Calculated properties

otherwise H-terminated 4H-SiC(0001) with bilayer steps, reaction H2(g) + Cl* → H* + HCl(g) (exchange with a surface group; the two bonds swap partners) at a surface C atom at a step's edge, co-adsorbed H on an adjacent C, slab supercell with 2.62 nm² surface area per side by HSE06-D3(BJ)//r²SCAN+rVV10 with a ωB97M-V cluster correction (remark: not checked against measurements; other bonds change too) => reaction energy ΔE, separated reactants → separated products -1.19 eV, product-complex energy relative to the separated reactants (products adsorbed, not yet desorbed) -1.39 eV, energy cost of desorbing the gaseous product from the surface 0.21 eV
CCC* → C2* + C* on Mo(111) by RPBE//rev-vdW-DF2 (remark: not checked against measurements) => reaction energy relative to isolated adsorbed species, without coadsorbate interactions -1.04 eV
the reaction cyclo[CH(SiH3)CHCHCHCH]* → (Cp)* + SiH3* on Si-terminated TiSi(210) (axes b < c < a) by rev-vdW-DF2 (remark: not checked against measurements) => reaction energy relative to isolated adsorbed species, without coadsorbate interactions -0.65 eV
hydroxylated ZrO$_{2}$($\bar{1}$11) in the monoclinic phase, with 4.5 bridging OH/nm², reaction O-H* + Ru(EtCp)2 → O-Ru(EtCp)* + EtCpH (Ru(EtCp)2 = bis(ethylcyclopentadienyl)ruthenium) at a full inhibitor layer of butanethiol (bound by BuSH + OH* → C4H9S* + H2O; 3.0 per nm²), less one molecule per cell,, in-plane cell area 1.33 nm² by r²SCAN+rVV10 (remark: not checked against measurements; other bonds change too) => final-state energy with products adsorbed, relative to reactants at infinite separation 1.33 eV, overall reaction energy, separated reactants to separated products 1.17 eV
the reaction CCHCHC(CH)CHC* → CCHCHC(C)CHC* + H* on Rh(111) by optB88-vdW//rev-vdW-DF2 (remark: not checked against measurements) => reaction energy relative to isolated adsorbed species, without coadsorbate interactions -0.15 eV
dissociation step *CHCCHCHCC → *CCHCHCC + *CH on the (10$\bar{1}$1) facet of Ru by r²SCAN+rVV10//rev-vdW-DF2 (remark: not checked against measurements) => reaction energy relative to isolated adsorbed species, without coadsorbate interactions -0.61 eV
reaction Mo(N(CH3)2)2* → Mo(N(CH3)2)* + N(CH3)2* on Si-terminated hexagonal MoSi2(10-11) by r²SCAN+rVV10//rev-vdW-DF2 (remark: this method puts whole depositions too far uphill) => reaction energy relative to isolated adsorbed species, without coadsorbate interactions -0.42 eV
reaction Co(Me-amd)2* → Co(Me-amd)* + Me-amd* on Si-terminated CoSi2(111), Me-amd: N,N'-dimethylacetamidinate by optB88-vdW//rev-vdW-DF2 (remark: this method puts whole depositions too far uphill) => reaction energy relative to isolated adsorbed species, without coadsorbate interactions -1.01 eV
H$_{2}$* + Br* → HBr* + H* on an Al/Sc-terminated Al$_{3}$Sc(111) slab by rev-vdW-DF2 (remark: not checked against measurements) => reaction energy relative to isolated adsorbed species, without coadsorbate interactions 1.31 eV
a-Si$_{3}$N$_{4}$ slab terminated by NH$_{2}$ (4.3 nm⁻²) and NH (4.3 nm⁻²), reaction ZrCl4 → ZrCl3* + Cl*, in-plane cell area 1.16 nm² by rev-vdW-DF2//r²SCAN+rVV10 (remark: not checked against measurements; its edge-sharing tetrahedra may be unusually reactive; one patch of a glass that a learned potential made; other bonds change too; the slab has a lower form) => final-state energy with products adsorbed, relative to reactants at infinite separation -1.79 eV
the reaction HfHNCl* → HfHN* + Cl* on Hf/N-terminated HfN(100) by r²SCAN+rVV10//rev-vdW-DF2 (remark: this method puts whole depositions too far uphill; the program warned about an electronic state) => reaction energy relative to isolated adsorbed species, without coadsorbate interactions 0.50 eV
the reaction SiFCH3* → CH3* + SiF* on Ni/Si-terminated NiSi(111) by RPBE//rev-vdW-DF2 (remark: not checked against measurements) => reaction energy relative to isolated adsorbed species, without coadsorbate interactions -0.61 eV
*SiClI$_{3}$ → *SiI$_{3}$ + *Cl on NbSi$_{2}$(10$\bar{1}$2) (Si-terminated) by rev-vdW-DF2 (remark: not checked against measurements) => reaction energy relative to isolated adsorbed species, without coadsorbate interactions -1.44 eV
a-Ta$_{2}$O$_{5}$ slab with 4.7 surface OH per nm², reaction RuCp2 → Ru(C5H5)* + C5H5* (RuCp2 = bis(cyclopentadienyl)ruthenium), in-plane cell area 1.27 nm² by ωB97M-V//r²SCAN+rVV10 (remark: not checked against measurements; one patch of a glass that a learned potential made; the slab has a lower form) => final-state energy with products adsorbed, relative to reactants at infinite separation 1.12 eV
dissociation step *NH$_{2}$NH → *NH$_{2}$ + *NH on the (110) facet of W by rev-vdW-DF2 (remark: not checked against measurements) => reaction energy relative to isolated adsorbed species, without coadsorbate interactions -2.41 eV
bond scission of adsorbed Zn(C$_{2}$H$_{5}$)F that gives Zn(C$_{2}$H$_{5}$)* and F* on iridium (111) by RPBE//rev-vdW-DF2 (remark: this method puts whole depositions too far uphill) => reaction energy relative to isolated adsorbed species, without coadsorbate interactions 0.05 eV
native copper oxide modeled as Cu$_{2}$O(100) with 5.6 bridging OH nm⁻², reaction OH* + EtOH → OEt* + H2O (EtOH = ethanol), in-plane cell area 1.43 nm² by optB88-vdW//r²SCAN+rVV10 (remark: not checked against measurements) => final-state energy with products adsorbed, relative to reactants at infinite separation -0.62 eV, overall reaction energy, separated reactants to separated products -0.21 eV, reaction energy for desorption of the gaseous product 0.42 eV
Si(100)(2×1)-H, one H atop each dimer atom, etch step H(g) → H (on its neighbour Ge), with the surface's Si-Ge parted (the first reaction of H• near the Si-Ge back bond of (*Ge)2(*GeH)SiH; Ge in place of three of the site's Si neighbours), 1.18 nm² slab cell by HSE06-D3(BJ)//r²SCAN+rVV10 with a CCSD(T) cluster correction (remark: not checked against measurements) => energy of reaction, separated reactants to product -0.74 eV
a-HfO$_{2}$ slab with 6.7 surface OH per nm², reaction O-H* + Hf(MeCp)2Me(OMe) → O-Hf(MeCp)2(OMe)* + CH4 (Hf(MeCp)2Me(OMe) = methoxo(methyl)bis(methylcyclopentadienyl)hafnium) at a full inhibitor layer of bis(dimethylamino)dimethylsilane (bound by SiMe2(NMe2)2 + H* → SiC4H12N* + C2H7N; 1.7 per nm²), in-plane cell area 1.19 nm² by HSE06-D3(BJ)//r²SCAN+rVV10 (remark: not checked against measurements; a surface atom is drawn up, over an unknown barrier; one patch of a glass that a learned potential made; the separated products may be too high) => overall reaction energy, separated reactants to separated products -0.78 eV
the reaction Ru(Cp)* + H* → Ru* + CpH* on Ru/Si-terminated CsCl-type RuSi(110) by RPBE//rev-vdW-DF2 (remark: this method puts whole depositions too far uphill) => reaction energy relative to isolated adsorbed species, without coadsorbate interactions 1.62 eV
reaction of adsorbed TiH(CH$_{3}$)Cl$_{2}$ with adsorbed H to form adsorbed Ti(CH$_{3}$)Cl$_{2}$ and adsorbed H$_{2}$ on the Al-terminated (110) facet of Al$_{3}$Ti by RPBE//rev-vdW-DF2 (remark: this method puts whole depositions too far uphill) => reaction energy relative to isolated adsorbed species, without coadsorbate interactions 0.39 eV
*CNH → *CN + *H on the Al/Ni-terminated NiAl(110) facet by RPBE//rev-vdW-DF2 (remark: not checked against measurements) => reaction energy relative to isolated adsorbed species, without coadsorbate interactions -0.08 eV
CNH* → CN* + H* on the Si-terminated C54-TiSi$_{2}$(111) surface by rev-vdW-DF2 (remark: not checked against measurements; the surface itself rearranges) => reaction energy relative to isolated adsorbed species, without coadsorbate interactions -0.01 eV
formation of Al(N(CH$_{3}$)$_{2}$)2I* and Cu* from Al(N(CH$_{3}$)$_{2}$)2* and CuI* on the Al-terminated (001) facet of θ-phase CuAl$_{2}$ by r²SCAN+rVV10//rev-vdW-DF2 (remark: this method puts whole depositions too far uphill; the surface itself rearranges) => reaction energy relative to isolated adsorbed species, without coadsorbate interactions -0.43 eV
surface reaction SiHCH$_{3}$_ads → CH$_{3}$_ads + SiH_ads on Mo$_{3}$Si(110), Si termination by RPBE//rev-vdW-DF2 (remark: not checked against measurements) => reaction energy relative to isolated adsorbed species, without coadsorbate interactions 0.41 eV
*CH$_{2}$N → *HCN + *H on RuAl(100) (Al-terminated) by RPBE//rev-vdW-DF2 (remark: not checked against measurements) => reaction energy relative to isolated adsorbed species, without coadsorbate interactions 0.64 eV
Si$_{22}$C$_{22}$O$_{33}$H$_{66}$ model of organosilicate glass (SiCOH) with a methyl-to-silicon ratio of 1, reaction Si-O + NH3 → Si-NH2 + H-O of one molecule with one Si-O bond, scission of a representative 1.63 Å bond, with 3 O and 1 C around the attacked silicon and 2 Si subtending 133° at the leaving oxygen by r²SCAN on r²SCAN+rVV10 geometries (remark: the same calculation in r2SCAN+rVV10 missed its lab check on reaction energies; the glass is a bond-switching model) => energy of the product minus that of the free molecule plus the empty glass 0.79 eV
a-Si$_{2}$N$_{2}$O with NH$_{2}$, OH and NH surface densities of 1.7, 3.4 and 3.4 nm⁻², reaction O-H* + SiH3Me → O-SiH2Me* + H2 (SiH3Me = methylsilane), in-plane cell area 1.18 nm² by optB88-vdW//r²SCAN+rVV10 (remark: not checked against measurements; its edge-sharing tetrahedra may be unusually reactive; one patch of a glass that a learned potential made; the slab has a lower form) => overall reaction energy, separated reactants to separated products -1.22 eV
the reaction Ta(CH3)Cl* → TaCl* + CH3* on Al-terminated Al3Ta(110) by r²SCAN+rVV10//rev-vdW-DF2 (remark: this method puts whole depositions too far uphill) => reaction energy relative to isolated adsorbed species, without coadsorbate interactions 0.38 eV
otherwise clean Si(001)-2×1 with one Ga atom substituted at the nearest equivalent top-layer site that is not bonded to the site, reaction H* + H* → H2(g) (recombinative desorption) at the two atoms of one dimer (Si-H and Si-H), in-plane supercell area 2.36 nm² by RPBE//r²SCAN+rVV10 (remark: not checked against measurements) => reaction energy with products at infinite separation 1.69 eV, energy of reaction to the adsorbed products (desorption not included) 1.71 eV, energy cost of desorbing the gaseous product from the surface -0.02 eV
adsorbed-state dissociation Ti(N(CH$_{3}$)$_{2}$)* → Ti* + N(CH$_{3}$)$_{2}$* on TiN(100) terminated by both N and Ti by r²SCAN+rVV10//rev-vdW-DF2 (remark: this method puts whole depositions too far uphill) => reaction energy relative to isolated adsorbed species, without coadsorbate interactions 1.45 eV
clean (100) surface of Si$_{0.5}$Ge$_{0.5}$ with p(2×2) ordering of buckled dimers, reaction PH3 → PH2* + H*, in-plane cell area 1.22 nm² by optB88-vdW//r²SCAN+rVV10 (remark: not checked against measurements; one random arrangement of the alloy) => final-state energy with products adsorbed, relative to reactants at infinite separation -1.39 eV